## Ge1 Mo1 O5 Sr1 (C2/c), neutral interstitial hydrogen (H_{i}), 32 atoms/cell
DFT (r2SCAN) results
greatest distance moved by any host atom: 0.348 Å

## hcp Rb (P63/mmc), neutral Rb interstitial, 36-atom cell
DFT (r2SCAN) results
greatest distance moved by any host atom: 0.703 Å

## O1 Si3 Ti5 (P63/mcm), neutral interstitial nitrogen (N_{i}), 36 atoms/cell
DFT (r2SCAN) results
greatest distance moved by any host atom: 0.522 Å

## Na6 O1 Te2 (P-3m1), neutral interstitial tellurium (Te_{i}), 27 atoms/cell
DFT (r2SCAN) results
greatest distance moved by any host atom: 2.169 Å

## O7 Si2 V1 Zr1 (C2), neutral interstitial copper (Cu_{i}), 33 atoms/cell
DFT-PBEsol results
greatest distance moved by any host atom: 1.066 Å

## Y6ScAlN8 (yttrium scandium aluminum nitride) (P2/m), neutral interstitial scandium (Sc_{i}), 32 atoms/cell
DFT (r2SCAN) results
greatest distance moved by any host atom: 2.095 Å

## BaAu2O2 (barium gold oxide) (I41/amd), neutral barium vacancy defect (v_{Ba}), 30 atoms/cell
DFT (r2SCAN) results
greatest distance moved by any host atom: 0.449 Å

## Mg5AgZn2 (Fmmm), neutral O interstitial, 32-atom cell
DFT (r2SCAN) results
greatest distance moved by any host atom: 0.277 Å

## Rh3Zn intermetallic (I4/mmm), neutral interstitial oxygen (O_{i}), 32 atoms/cell
DFT (r2SCAN) results
greatest distance moved by any host atom: 0.385 Å

## TaWMo2N4 (tantalum tungsten molybdenum nitride) (C2), neutral interstitial nitrogen (N_{i}), 24 atoms/cell
DFT (r2SCAN) results
greatest distance moved by any host atom: 0.666 Å

## WCo4NiSi9 (tungsten cobalt nickel silicide) (R3m), neutral silicon vacancy defect (v_{Si}) (site 5 of 9), 45 atoms/cell
DFT (r2SCAN) results
greatest distance moved by any host atom: 0.118 Å

## As2 Ga8 P3 Sb3 (P3m1), neutral interstitial phosphorus (P_{i}), 48 atoms/cell
DFT (r2SCAN) results
greatest distance moved by any host atom: 1.226 Å

## ZnTe (P-3m1), neutral Zn interstitial, 36-atom cell
r2SCAN+D3(BJ) results
greatest distance moved by any host atom: 0.032 Å

## HgZn2SeTe2 (P1), neutral Hg interstitial, 24-atom cell
DFT (r2SCAN) results
greatest distance moved by any host atom: 2.370 Å

## BaSi6 (barium silicide) (Cmcm), neutral interstitial silicon (Si_{i}), 28 atoms/cell
DFT (r2SCAN) results
greatest distance moved by any host atom: 1.017 Å

## C1 Co1 N2 (P63/mmc), neutral interstitial hydrogen (H_{i}), 32 atoms/cell
DFT (r2SCAN) results
greatest distance moved by any host atom: 0.861 Å